First-principles data

When the band of the rock of SiH2 bonded to Cl and Si (mixed with the motion of the slab's own bonds; one mode per cell) at the reacting site after the step SiH2Cl2(g) → SiH2Cl* + Cl* (at an adatom and the nearest rest atom (bare Si and bare Si)) on clean Si(111)-2×2 with adatoms (1.5 nm² surface cell) is calculated with DFT-PBEsol (remark: not checked against measurements; the product may have lower forms), the absolute IR intensity A per cell (E-field perpendicular to the surface) is 0.0 km/mol.
We ran r²SCAN+rVV10 on the band of the rock of CH3 bonded to N (mixed with the rock of CH3 bonded to C; the lower in wavenumber of 2 such; 4 modes per cell) at the reacting site before the step O-H* + O-Hf(NEtMe)3* → (O)2Hf(NEtMe)2* + HNEtMe (earlier: Hf(NEtMe)4 binds at O-H and loses NEtMe as HNEtMe) on amorphous SiO2 with 4.1 OH per nm² (1.5 nm² cell) (remark: not checked against measurements; one small patch, and a learned potential made the glass) and found that its absolute IR intensity A per cell (E-field perpendicular to the surface) is 1.4 km/mol.